Simulation summary

1. (100)-oriented Ta2NbW5 surface (I4/mmm, #139), 4.5 Å film: DFT (PBEsol) DOS within ~0.2 eV of E_F 1.261 states/eV per atom
2. NbSn2S6 (C2/m), sheet, 2 layers: HISS DOS within ~0.2 eV of E_F 0.168 states/eV per atom
3. (11-20)-oriented ordered Hf0.75Ti0.25P surface (P3m1, #156), 9.0 Å film: hybrid DFT (HSE06) DOS within ~0.2 eV of E_F 0.386 states/eV per atom
4. (11-20)-oriented Ti2V4W3 surface (P-3m1, #164), 8.7 Å film: hybrid DFT (HSE06) DOS within ~0.2 eV of E_F 0.941 states/eV per atom
5. Cu4Al (P-3m1), (10-10) surface, 9.1 Å film: vdW-DF3-opt1 DOS within ~0.2 eV of E_F 0.319 states/eV per atom
6. Mg4AgIn5, slab model of the (110) surface, about 9 Å thick, with Cd for the outermost In: DFT (PBEsol) (remark: doubtful) DOS within ~0.2 eV of E_F 0.435 states/eV per atom
7. Mg2ZnSi, (010) film, about 8 Å thick (on the ordered crystal's own axes), with Ca for the outermost Mg: hybrid DFT (HSE06) DOS within ~0.2 eV of E_F 0.391 states/eV per atom
8. (100)-oriented BaFeSi3 surface (I4mm, #107), 8.5 Å film: HISS DOS within ~0.2 eV of E_F 0.158 states/eV per atom, degree of spin polarisation around E_F 27.52 %, highest spin moment of any atom 2.793 μB
9. Sc2ZrCo3 (P4/mmm, #123): DFT (PBEsol) DOS within ~0.2 eV of E_F 0.649 states/eV per atom, degree of spin polarisation around E_F 13.58 %, Voigt–Reuss–Hill shear modulus 60.04 GPa, VRH Young's modulus 156.5 GPa, c11 223.0 GPa, c12 98.36 GPa
10. PdNi4, slab model of the (110) surface, about 8 Å thick ({210} on the underlying cubic axes), with Fe for the outermost Ni: HSEsol DOS within ~0.2 eV of E_F 0.223 states/eV per atom, degree of spin polarisation around E_F 2.76 %, highest spin moment of any atom 3.473 μB
11. Sc2CuSe (Cmcm, #63): TM DOS within ~0.2 eV of E_F 0.625 states/eV per atom
12. K2N2Cl, slab model of the (010) surface, about 8 Å thick (on the ordered crystal's own axes): optB86b-vdW DOS within ~0.2 eV of E_F 0.671 states/eV per atom
13. MgIr2In (Fm-3m): hybrid DFT (HSE06) DOS within ~0.2 eV of E_F 0.220 states/eV per atom, mean carrier speed at the Fermi energy 11.57 10⁵ m/s
14. RuNi2Cu2Al5, slab model of the (110) surface, about 8 Å thick (on the ordered crystal's own axes), with Ti for the outermost Al: HSE12s DOS within ~0.2 eV of E_F 0.367 states/eV per atom
15. LaRuFeP2 (I-4m2), (100) surface, 7.8 Å film: mTASK DOS within ~0.2 eV of E_F 0.534 states/eV per atom
16. (100)-oriented FrNa2Bi surface (Pmmn, #59), 8.2 Å film: DFT (PBEsol) DOS within ~0.2 eV of E_F 0.475 states/eV per atom
17. (10-10)-oriented MgYPd surface (P-62m, #189), 12.8 Å film: DFT (PBEsol) DOS within ~0.2 eV of E_F 0.856 states/eV per atom
18. BaRu2As2, (101) film, about 8 Å thick (on the ordered crystal's own axes), with Sb for the outermost As: DFT (LDA) DOS within ~0.2 eV of E_F 0.993 states/eV per atom
19. ScPd2Cu, (100) film, about 10 Å thick ({110} on the underlying tetragonal axes): DFT (PBEsol) DOS within ~0.2 eV of E_F 0.438 states/eV per atom
20. (111)-oriented Ni6Zn2N surface (Fm-3m, #225), 12.5 Å film: r2SCAN+rVV10 DOS within ~0.2 eV of E_F 0.444 states/eV per atom
21. CuIn2Sb2 (P21/c, #14): DFT (r2SCAN) DOS within ~0.2 eV of E_F 0.338 states/eV per atom
22. PdTl2 (I4/mcm): HSEsol+SOC DOS within ~0.2 eV of E_F 0.356 states/eV per atom
23. (11-20)-oriented Ti2PtNiAl2 surface (P-6m2, #187), 4.3 Å film: hybrid DFT (HSE06) DOS within ~0.2 eV of E_F 0.742 states/eV per atom
24. (100)-oriented MnCu2Zn6 surface (C2/m, #12), 10.5 Å film: DFT (r2SCAN) (remark: not the ground state) DOS within ~0.2 eV of E_F 0.382 states/eV per atom, degree of spin polarisation around E_F -12.18 %, highest spin moment of any atom 3.800 μB
25. Mg3La3AuIn2 (P-62m, #189): hybrid DFT (HSE06) DOS within ~0.2 eV of E_F 0.616 states/eV per atom
26. Y3RhGa3Sn2, (10-10) film, about 12 Å thick (on the ordered crystal's own axes), with Si for the outermost Sn: DFT (PBEsol) DOS within ~0.2 eV of E_F 0.376 states/eV per atom
27. PdZrAs2 (P4/nmm, #129): DFT (PBEsol) DOS within ~0.2 eV of E_F 0.566 states/eV per atom
28. BaPdAlSi2 (I-4m2), (100) surface, 8.6 Å film: DFT (LDA) DOS within ~0.2 eV of E_F 0.427 states/eV per atom
29. (11-20)-oriented CrTi2MoN4 surface (P3m1, #156), 7.0 Å film: DFT (r2SCAN) (remark: doubtful: the average over energy may be far from the value at the Fermi level itself, and can even change the other way) DOS within ~0.2 eV of E_F 0.559 states/eV per atom
30. Ca2PtAu (P21/m): MS0 DOS within ~0.2 eV of E_F 0.323 states/eV per atom
31. (11-20)-oriented BaIrIn2 surface (R3m, #160), 4.7 Å film: DFT (LDA) DOS within ~0.2 eV of E_F 0.773 states/eV per atom
32. Y3NiIn5, slab model of the (10-10) surface, about 13 Å thick (on the ordered crystal's own axes): DFT (LDA) DOS within ~0.2 eV of E_F 0.555 states/eV per atom